monoclinic PdCa2Ge (No. 11)
functional: DFT-r2SCAN
mean atomic volume: 24.9 Å3/atom

LaRhCuGaSn (P4/nmm)
functional: DFT-r2SCAN
mean atomic volume: 20.4 Å3/atom

cubic VMnTl2F6 (No. 225)
functional: r2SCAN+U
mean atomic volume: 15.0 Å3/atom

Y5IrCu4 (P4/mmm)
functional: DFT-r2SCAN
mean atomic volume: 20.7 Å3/atom

Ti2NbNi2Zn2 (R-3m)
functional: DFT-r2SCAN
mean atomic volume: 14.5 Å3/atom

triclinic Nb4ZnLi3O12 (No. 1)
functional: DFT-r2SCAN
mean atomic volume: 10.8 Å3/atom

BaMg2In3 (Cmcm)
functional: DFT-r2SCAN
mean atomic volume: 28.9 Å3/atom

monoclinic TiCu3Cs2F12 (No. 14)
functional: DFT-r2SCAN
mean atomic volume: 15.8 Å3/atom

monoclinic AuAg2SrBr8 (No. 10)
functional: r2SCAN+rVV10
mean atomic volume: 30.8 Å3/atom

monoclinic UDy2Cs3S6 (No. 12)
functional: r2SCAN+rVV10
mean atomic volume: 29.2 Å3/atom

orthorhombic CeLiSi2 (No. 62)
functional: DFT-r2SCAN
mean atomic volume: 20.0 Å3/atom

monoclinic PuBa2CsO6 (No. 14)
functional: r2SCAN+U
mean atomic volume: 19.6 Å3/atom